Simulation summary

| formula | space group | case | theory | remark | result |
|---|---|---|---|---|---|
| MgNb₂Ir₂ | P4/mbm, #127 | - | r2SCAN+SOC | - | volume 17 Å³ per atom |
| Cu₈Al | - | slab model of the (100) surface, ~8 Å slab cut parallel to {110} of the cubic parent structure, with Ag occupying the outermost Cu sites | HSEsol | - | computed band gap 0.0 eV |
| Sc₄CSeS₂ | I4/mmm, #139 | - | DFT-r2SCAN | - | energy of formation -1.7 eV per atom |
| rhombohedral bismuth(III) selenide | - | vanadium incorporated on the Bi sublattice, 1-in-14 replacement | rVV10 | - | substitution energy 0.0 eV |
| BaSrCuAsO | Pm, #6 | - | DFT-r2SCAN | - | hole mass (harmonic mean over directions) 0.371 m_e; shear modulus (Hill average) 33.17 GPa; Young's modulus (Hill average) 83.60 GPa; energy of mixing from Ba2CuAsO and Sr2CuAsO in the P21/m structure 11.48 meV/atom; Poisson's ratio (Hill average) 0.260; longitudinal speed of sound in a polycrystal 4.311 km/s |
| Zr₆Ni₂LiCu₃Al₆ | P6̄, #174 | - | MACE-MPA-0 (machine-learned potential) | - | shear modulus (Hill average) 52.83 GPa; Young's modulus (Hill average) 137.1 GPa; highest zone-centre vibration of the computed cell 417.2 cm⁻¹; energy of mixing from Zr3NiCu2Al3 and Zr3NiLi2Al3 in the P-62m structure 1.732 meV/atom; Poisson's ratio (Hill average) 0.298; longitudinal speed of sound in a polycrystal 5.658 km/s |
| titanium difluoride | Fm3̄m, #225 | - | DFT-HSE06 | - | net moment 0.7 μB per atom |
| ZrPd₂Al₅ (100) | I4/mmm, #139 | 6.1 Å thick | BEEF-vdW | doubtful: it includes the strain energy of another functional's geometry | surface energy 1.7 J/m² |
| Ca6Si2SO | C2/m | - | AM05 | - | hole mass (harmonic mean over directions) 0.204 m_e |
| Zr₃CN | R3m, #160 | neutral Zr vacancy (next to 3 C and 3 N), 35 atoms per supercell | DFT-HSE06 | doubtful: the average over energy may be far from the value at the Fermi level itself, and can even change the other way | density of states within about 0.4 eV of the Fermi level 0.443 states/eV per atom |
| Cu₃NbSeTe₃ | R3m, #160 | Br incorporated on the Se sublattice, 1-in-4 replacement | DFT-r2SCAN | - | lattice constant a 8.295 Å; lattice constant c 10.34 Å; mean distance from the doped site to its 4 nearest neighbours 2.666 Å; change in volume per atom 0.434 % |
| ZrRuCoGa (110) | F4̄3m, #216 | 4.3 Å thick | DFT-r2SCAN | - | surface energy 2.0 J/m² |
| cesium hydrosulfide (101) | I4/m, #87 | 18.0 Å thick | DFT-HSE06 | - | electron affinity 0.9 eV |
| Hf₃RhCu₂ | - | slab model of the (110) surface, ~9 Å slab cut parallel to {110} of the cubic parent structure, with Au occupying the outermost Cu sites | DFT-HSE06 | - | computed band gap 0.0 eV |
| SrGaF5 | C2/c | O substituting for F (site 3 of 3), 1 in 20 | DD-RSH-CAM | - | computed gap between filled and empty levels 9.456 eV; net spin moment of the cell 1 μB; largest spin moment on one atom 0.857 μB |
| cadmium indate | I4₁/amd, #141 | Hf incorporated on the Cd sublattice, 1-in-4 replacement | DFT-r2SCAN | - | lattice constant a 6.549 Å; lattice constant c 9.315 Å; mean distance from the doped site to its 4 nearest neighbours 1.984 Å; change in volume per atom 1.773 % |
| CoPd₂PtSe₆ | R3̄, #148 | - | PET-OMat-S (machine-learned potential) | - | elastic Debye temperature 211.0 K |
| Cu₂NiAsS₄ (100) | I4̄2m, #121 | 13.0 Å thick | DFT-r2SCAN | - | density of states within about 0.2 eV of the Fermi level 0.482 states/eV per atom |
| Al₃As₂Sb | Pmn2₁, #31 | Zn incorporated on the Al sublattice (next to 4 As), x_Zn = 8.33% | DFT-HSE06 | doubtful: the run may have ended in a false, metastable or unconverged electronic or spin state | computed widest gap near the Fermi level 1.030 eV |
| wurtzstannite copper zinc germanium sulfide | - | vanadium incorporated on the Cu sublattice, 1-in-8 replacement | DFT-PBEsol | doubtful: the moment doesn't fit the electron count, so bands are partly filled on this k-mesh | net spin moment of the cell 3.777 μB; largest spin moment on one atom 2.174 μB |
| Sn6GeSi5 | Pm | Ga substituting for Si (site 3 of 5), 1 in 10 | DFT (LDA) | doubtful: it includes the strain energy of another functional's geometry | substitution energy -0.1 eV |
| HfZr₂Zn₃ (110) | P4/mmm, #123 | 11.6 Å thick | mBEEF | - | work function 4.2 eV |
| Ba₃ScRu₂O₉ | P3̄m1, #164 | - | PBEsol+DMFT | - | largest lasting moment of a d shell in the paramagnet 1.672 μB; largest instantaneous moment of a d shell 2.166 μB |
| HfGe₂SiO₈ | C2/m, #12 | - | mTASK | - | computed widest gap near the Fermi level 4.239 eV; computed gap between filled and empty levels 4.239 eV |